Computed values

At the HSE06@PBE level, a (11$\bar{2}$0)-oriented Zn$_{2}$PI surface (space group R3m) (8.1 Å film) shows a calculated smallest direct gap of 2.856 eV.
At the HSE06@PBE level, a (110)-oriented thortveitite-type indium germanate surface (16.0 Å film) shows an ionization energy of 8.78 eV.
According to PBE, TiGa$_{2}$O$_{5}$ (space group C2/c) has a calculated widest gap near the Fermi level of 2.311 eV and a calculated gap between filled and empty levels of 2.311 eV.
At the PBE level, the Co$_\text{Mn}$ defect (site 1 of 2) in triclinic Al$_{11}$Mn$_{4}$ (1 in 8) shows a calculated gap between filled and empty levels of 0.083 eV.
According to PBEsol, the (11-20) surface of Mg2Cl3Br (space group P-6m2) (10.8 Å film) has an electron affinity of 3.64 eV.
At the rev-vdW-DF2 level, a 2D sheet of ordered GaTe$_{0.5}$Se$_{0.5}$ (space group P6$_{3}$mc) (1 layer) (remark: doubtful) shows an electron affinity of 4.48 eV.
According to PBE, the Nb$_\text{Ti}$ defect (site 1 of 2) in ordered Hf$_{0.25}$Ti$_{0.75}$O$_{2}$ (space group Cmmm) (1 in 6) has a substitution energy of 1.22 eV.
At the r2SCAN level, a (10$\bar{1}$0)-oriented Pb$_{6}$SeTe$_{5}$ surface (space group P$\bar{3}$m1) (11.7 Å film) shows an electron affinity of 4.05 eV.
At the LDA level, the Pd$_\text{Ni}$ defect in NiTiSi$_{2}$ (space group P4/mmm) (12.5% Pd) shows a lattice constant a of 3.777 Å, a lattice constant c of 3.467 Å, a mean distance from the doped site to its 12 nearest neighbours of 2.664 Å and a change in volume per atom of 1.538 %.
At the PET-MAD-S 1.6 (machine-learned potential) level, a (010)-oriented Ta$_{3}$CN$_{2}$ surface (space group Amm2) (13.8 Å film) shows a surface energy of 3.10 J/m².
At the PBE level, the neutral V$_\text{Al}$ defect (site 2 of 2) in Al$_{3}$BN$_{4}$ (space group P$\bar{4}$2m) (under +2.4% of biaxial strain in the (001) plane, 32-atom cell, from the pure elements) (remark: doubtful: it includes the strain energy of another functional's geometry) shows a formation energy of 7.24 eV.
At the PBEsol level, the neutral Ru$_\text{i}$ defect in RuNiCo$_{2}$Si$_{8}$ (space group Fmmm) (24-atom cell) shows a density of states within about 0.4 eV of the Fermi level of 0.342 states/eV per atom.
At the PBE+rVV10L level, orthorhombic nickel germanide (space group Pnma) shows a density of states within about 0.2 eV of the Fermi level of 0.324 states/eV per atom.
According to LDA, GaAl3Sb2As2 (space group Pm) has a hole mass (harmonic mean over directions) of 0.172 m_e, a shear modulus (Hill average) of 36.26 GPa, a Young's modulus (Hill average) of 91.52 GPa, a highest zone-centre vibration of the computed cell of 355.2 cm⁻¹, a Poisson's ratio (Hill average) of 0.262 and a Vickers hardness (empirical estimate) of 5.475 GPa.
According to HSE06@PBE, N substituting for O (3-fold site) in Zr2HfGeO8 (space group I-4) (1 in 16) has a calculated gap between filled and empty levels of 2.765 eV, a net spin moment of the cell of 1 μB and a largest spin moment on one atom of 0.262 μB.
According to r2SCAN, the neutral N$_\text{i}$ defect in SnGe$_{3}$Si$_{2}$N$_{8}$ (space group Pm) (28-atom cell) has a calculated widest gap near the Fermi level of 1.401 eV and a calculated gap between filled and empty levels of 1.401 eV.
At the PET-OMat-S (machine-learned potential) level, PbSi$_{2}$GeSn$_{2}$ (space group P3m1) shows an elastic constant C44 of 25.12 GPa, a highest zone-centre vibration of the computed cell of 315.6 cm⁻¹ and an energy of mixing from Si3GeSn2 and Pb3GeSn2 in the P3m1 structure of 60.23 meV/atom.
According to PW91, a (010)-oriented CrB-type YGe surface (5.4 Å film) (remark: doubtful: it includes the strain energy of another functional's geometry) has a surface energy of 0.98 J/m².
At the PW91 level, the (100) surface of AgAl5 (space group C2/m) (7.1 Å film) (remark: doubtful: it includes the strain energy of another functional's geometry) shows a surface energy of 0.75 J/m².
According to rev-vdW-DF2, the neutral Li$_\text{i}$ defect in MoWSe$_{2}$Te$_{2}$ (space group P$\bar{6}$m2) (24-atom cell, from the pure elements) has a formation energy of -0.13 eV.
According to r2SCAN, the neutral V$_\text{Cl}$ defect (5-fold site) in Suzuki-type MgLi$_{6}$Cl$_{8}$ (space group Fm$\bar{3}$m) (30-atom cell) has a calculated widest gap near the Fermi level of 3.820 eV and a calculated gap between filled and empty levels of 0.799 eV.
At the r2SCAN level, Ga$_{2}$InScO$_{6}$ (space group P$\bar{3}$m1) shows a calculated widest gap near the Fermi level of 2.742 eV and a calculated gap between filled and empty levels of 2.742 eV.
According to PBEsol, a neutral Hf vacancy (next to 6 N) in Hf2Ti2CN3 (space group R3m) (32-atom cell) has a density of states within about 0.4 eV of the Fermi level of 0.296 states/eV per atom.
According to rVV10, the P$_\text{Ge}$ defect in ordered Sn$_{0.5}$Ge$_{0.5}$ (space group P$\bar{3}$m1) (1 in 18) (remark: doubtful: it includes the strain energy of another functional's geometry) has a substitution energy of 0.44 eV.
According to LDA, the Sb$_\text{Te}$ defect in ordered CdSe$_{0.5}$Te$_{0.5}$ (space group P$\bar{4}$m2) (25% Sb) has a lattice constant a of 4.318 Å, a mean distance from the doped site to its 4 nearest neighbours of 2.719 Å and a change in volume per atom of -0.489 %.
According to r2SCAN, the P$_\text{O}$ defect (1-fold site) in CuPb$_{2}$TeO$_{6}$ (space group I4/m) (1 in 30) has a lattice constant a of 5.504 Å, a lattice constant c of 8.945 Å, a mean distance from the doped site to its nearest neighbour of 2.317 Å and a change in volume per atom of 4.615 %.
According to PBE+D2, a (001)-oriented B1 scandium mononitride surface (4.5 Å film) has an electron affinity of 2.85 eV.
According to rev-vdW-DF2, P substituting for Se (next to 3 W) in WCrSe4 (space group P-6m2) (1 in 16) has a lattice constant a of 3.260 Å, a lattice constant c of 12.64 Å, a mean distance from the doped site to its 3 nearest neighbours of 2.413 Å and a change in volume per atom of -1.704 %.
At the revPBE level, the (110) surface of CsCl-type LiPd (space group Pm-3m) (10.4 Å film) shows a work function of 3.84 eV.
According to PBEsol, Al$_{5}$Cu (space group Cmmm) has a lattice constant a of 3.920 Å, a lattice constant b of 11.66 Å and a lattice constant c of 3.997 Å.
At the SevenNet-0 (machine-learned potential) level, the neutral O$_\text{i}$ defect in löllingite-type ruthenium diarsenide (24-atom cell, Ru-rich) shows a formation energy of 0.52 eV.
At the r2SCAN level, a 2D sheet of Bi$_{4}$Sb$_{2}$S$_{9}$ shows an ionization energy of 6.08 eV.